Relaxed structures from a DFT study of the reaction Co(Me-amd)2* → Co(CH3NC(CH2)NCH3)(Me-amd)* + H* on Si-terminated CoSi2(111) precovered with 8.1 Cl per nm²

They can include metastable forms and reference structures, such as a clean host or a free molecule. Learned potentials proposed many of the starting structures, and made any amorphous part.

A slab (Cl12Co48Si96), relaxed in rev-vdW-DF2 with the first 72 atoms held:
156
Lattice="13.1029 0 0 -6.5515 11.3475 0 0 0 30" pbc="T T F"
Si 4.368 0 6
Si 10.919 0 6
Si 1.092 1.891 6
Si 7.643 1.891 6
Si -2.184 3.783 6
Si 4.368 3.783 6
Si 1.092 5.674 6
Si 7.643 5.674 6
Si -2.184 7.565 6
Si 4.368 7.565 6
Si -5.46 9.456 6
Si 1.092 9.456 6
Co 2.184 0 6.772
Co 8.735 0 6.772
Co -1.092 1.891 6.772
Co 5.46 1.891 6.772
Co 2.184 3.783 6.772
Co 8.735 3.783 6.772
Co -1.092 5.674 6.772
Co 5.459 5.674 6.772
Co -4.368 7.565 6.772
Co 2.184 7.565 6.772
Co -1.092 9.456 6.772
Co 5.459 9.456 6.772
Si 0 0 7.544
Si 6.551 0 7.544
Si 3.276 1.891 7.544
Si 9.827 1.891 7.544
Si 0 3.783 7.544
Si 6.551 3.783 7.544
Si -3.276 5.674 7.544
Si 3.276 5.674 7.544
Si 0 7.565 7.544
Si 6.551 7.565 7.544
Si -3.276 9.456 7.544
Si 3.276 9.456 7.544
Si 2.184 0 9.088
Si 8.735 0 9.088
Si -1.092 1.891 9.088
Si 5.46 1.891 9.088
Si 2.184 3.783 9.088
Si 8.735 3.783 9.088
Si -1.092 5.674 9.088
Si 5.459 5.674 9.088
Si -4.368 7.565 9.088
Si 2.184 7.565 9.088
Si -1.092 9.456 9.088
Si 5.459 9.456 9.088
Co 0 0 9.861
Co 6.551 0 9.861
Co 3.276 1.891 9.861
Co 9.827 1.891 9.861
Co 0 3.783 9.861
Co 6.551 3.783 9.861
Co -3.276 5.674 9.861
Co 3.276 5.674 9.861
Co 0 7.565 9.861
Co 6.551 7.565 9.861
Co -3.276 9.456 9.861
Co 3.276 9.456 9.861
Si 4.368 0 10.633
Si 10.919 0 10.633
Si 1.092 1.891 10.633
Si 7.643 1.891 10.633
Si -2.184 3.783 10.633
Si 4.368 3.783 10.633
Si 1.092 5.674 10.633
Si 7.643 5.674 10.633
Si -2.184 7.565 10.633
Si 4.368 7.565 10.633
Si -5.46 9.456 10.633
Si 1.092 9.456 10.633
Si 0.001 0.001 12.135
Si 6.552 0.001 12.135
Si 3.276 1.893 12.135
Si 9.828 1.893 12.135
Si 0.001 3.784 12.135
Si 6.552 3.784 12.135
Si -3.275 5.675 12.135
Si 3.276 5.675 12.135
Si 0.001 7.567 12.135
Si 6.552 7.566 12.135
Si -3.275 9.458 12.135
Si 3.276 9.458 12.135
Co 4.373 0.01 13.017
Co 10.925 0.01 13.017
Co 1.098 1.901 13.017
Co 7.649 1.901 13.017
Co -2.178 3.792 13.017
Co 4.373 3.792 13.017
Co 1.097 5.684 13.017
Co 7.649 5.683 13.017
Co -2.178 7.575 13.018
Co 4.373 7.575 13.017
Co -5.454 9.466 13.018
Co 1.098 9.466 13.017
Si 5.459 1.89 13.547
Si 12.01 1.89 13.548
Si 2.183 3.781 13.548
Si 8.735 3.781 13.548
Si -1.093 5.672 13.548
Si 5.459 5.672 13.548
Si 2.183 7.564 13.548
Si 8.734 7.563 13.548
Si -1.093 9.455 13.548
Si 5.459 9.455 13.548
Si -4.368 11.346 13.548
Si 2.183 11.346 13.548
Si 0.657 1.139 15.296
Si 7.209 1.139 15.296
Si 3.933 3.03 15.296
Si 10.485 3.03 15.296
Si 0.658 4.921 15.296
Si 7.209 4.921 15.296
Si -2.618 6.813 15.296
Si 3.933 6.813 15.296
Si 0.657 8.704 15.296
Si 7.209 8.704 15.296
Si -2.618 10.596 15.296
Si 3.933 10.595 15.296
Co 5.016 1.123 15.608
Co 11.567 1.122 15.61
Co 1.74 3.013 15.609
Co 8.292 3.014 15.609
Co -1.536 4.905 15.61
Co 5.016 4.905 15.609
Co 1.74 6.796 15.61
Co 8.291 6.796 15.61
Co -1.536 8.687 15.61
Co 5.015 8.688 15.61
Co -4.812 10.578 15.61
Co 1.74 10.578 15.609
Si 2.827 1.115 16.63
Si 9.379 1.115 16.631
Si -0.448 3.006 16.631
Si 6.103 3.006 16.63
Si 2.827 4.897 16.631
Si 9.379 4.897 16.631
Si -0.448 6.788 16.631
Si 6.103 6.789 16.631
Si -3.724 8.68 16.631
Si 2.827 8.68 16.631
Si -0.448 10.571 16.63
Si 6.103 10.571 16.631
Cl 2.859 1.162 18.691
Cl 9.406 1.161 18.692
Cl -0.422 3.05 18.692
Cl 6.13 3.053 18.691
Cl 2.854 4.943 18.692
Cl 9.405 4.943 18.692
Cl -0.422 6.834 18.692
Cl 6.129 6.834 18.692
Cl -3.698 8.724 18.692
Cl 2.853 8.725 18.692
Cl -0.423 10.622 18.691
Cl 6.129 10.616 18.692
